Computed values

Task: estimate the rMS-RPBEl result for a neutral Ge vacancy in Nb2BGe (P63/mmc) (32-atom cell, from the pure elements) (remark: doubtful: it includes the strain energy of another functional's geometry).
Answer: defect formation energy 2.73 eV

Q: What does HSE06+D3(BJ) give for neutral Ga on the In site (site 1 of 2) in ordered In0.25Ga0.75Se0.875S0.125 (P3m1, no. 156) (48-atom cell, from the pure elements) (remark: doubtful: it includes the strain energy of another functional's geometry)?
A: The defect formation energy is -0.27 eV.

Task: estimate the r2SCAN result for neutral Ag on the Zn site in ZnAgPd3 (C2/m, no. 12) (30-atom cell, from the pure elements).
Answer: defect formation energy 1.45 eV

Q: What does r²SCAN+D3(BJ)+SOC give for a neutral missing Ge atom (site 1 of 3) in PdPt3Ca2Ge4 (P-4m2, no. 115) (30-atom cell, from the pure elements) (remark: doubtful: it includes the strain energy of another functional's geometry)?
A: The defect formation energy is 1.47 eV.

Q: What does PBEsol give for neutral Ge on the Ti site in TiYGe (I4/mmm, no. 139) (30-atom cell, from the pure elements)?
A: The defect formation energy is -0.30 eV.

Q: What does r²SCAN+SOC give for a neutral Ir-on-Ta antisite in ZrTa2Ir2Ga2 (R-3m) (28-atom cell, from the pure elements)?
A: The defect formation energy is 0.21 eV.

Task: estimate the MACE-MPA-0+D3(BJ) (machine-learned potential) result for neutral interstitial H in ordered HfSn0.5Ge0.5O4 (P2/m, no. 10) (24-atom cell, from the pure elements).
Answer: defect formation energy -0.35 eV

Q: What does r²SCAN+rVV10 give for neutral interstitial H in double perovskite La2LiSbO6 (40-atom cell, from the pure elements)?
A: The defect formation energy is 2.38 eV.

Task: estimate the SevenNet-0 (machine-learned potential) result for neutral interstitial F in AlGa5InAs7 (R3m, no. 160) (42-atom cell, from the pure elements).
Answer: defect formation energy -2.82 eV

Q: What does HSE06 give for a neutral missing S atom in ordered ScSe0.25S0.75 (Pm-3m, no. 221) (32-atom cell, from the pure elements) (remark: doubtful: it includes the strain energy of another functional's geometry)?
A: The defect formation energy is 3.86 eV.

Q: What does HSE06 give for a neutral Fe-on-Co antisite (next to 4 B, 3 Co, 5 Fe and 3 Ni) in Fe3Co4NiB4 (Cmm2) (36-atom cell, from the pure elements) (remark: doubtful: it includes the strain energy of another functional's geometry)?
A: The defect formation energy is 0.25 eV.

Q: What does PBEsol give for a neutral missing Fe atom in TaFeRa2O6 (Fm-3m, no. 225) (40-atom cell, from the pure elements) (remark: not the ground state)?
A: The defect formation energy is 5.68 eV.

Q: What does LDA give for neutral Ge on the Sn site in ordered Sn0.4Ge0.6 (I4_1, no. 80) (30-atom cell, Sn-rich) (remark: doubtful: it includes the strain energy of another functional's geometry)?
A: The defect formation energy is 0.10 eV.

Q: What does r2SCAN give for neutral interstitial O in Ti3TaSr4O12 (Im-3m, no. 229) (40-atom cell, from the pure elements)?
A: The defect formation energy is -0.22 eV.

Task: estimate the MACE-MPA-0 (machine-learned potential) result for neutral Ga on the C site in GaHf3C2 (P6_3/mmc, no. 194) (36-atom cell, from the pure elements).
Answer: defect formation energy 3.59 eV

Task: estimate the r²SCAN+D3(BJ) result for a neutral Li-on-Zn antisite in LiZn2GaO4 (I-42m) (32-atom cell, from the pure elements).
Answer: defect formation energy 1.15 eV

Q: What does PBEsol give for neutral interstitial Li in AcLiSbH (P3m1, no. 156) (32-atom cell, from the pure elements) (remark: doubtful)?
A: The defect formation energy is 1.61 eV.

Task: estimate the r2SCAN result for neutral Al on the Cr site in AlCr3Nb2 (R-3m, no. 166) (24-atom cell, from the pure elements).
Answer: defect formation energy -0.32 eV

Q: What does r²SCAN+SOC give for a neutral Zn vacancy in CsKZn2As2 (P-3m1) (24-atom cell, from the pure elements) (remark: doubtful: it includes the strain energy of another functional's geometry)?
A: The defect formation energy is 1.98 eV.

Task: estimate the r2SCAN result for a neutral Pd vacancy in PdAu3 (Pmm2) (32-atom cell, Au-rich).
Answer: defect formation energy 0.65 eV

Task: estimate the r²SCAN+D3(BJ) result for neutral interstitial Sb in ordered In0.125Ga0.875P0.125Sb0.875 (Cm, no. 8) (32-atom cell, from the pure elements) (remark: doubtful: it includes the strain energy of another functional's geometry).
Answer: defect formation energy 3.09 eV

Q: What does r2SCAN give for a neutral missing Zn atom (site 1 of 2) in AlZn3 (I4/mmm, no. 139) (32-atom cell, Zn-rich)?
A: The defect formation energy is 0.37 eV.

Q: What does r2SCAN give for a neutral Ag vacancy in Ca2AgGa5 (P21/m) (32-atom cell, from the pure elements)?
A: The defect formation energy is 0.86 eV.

Task: estimate the r2SCAN result for a neutral missing As atom (site 3 of 5) in Ga5In2P2As5 (Imm2, no. 44) (28-atom cell, from the pure elements).
Answer: defect formation energy 2.99 eV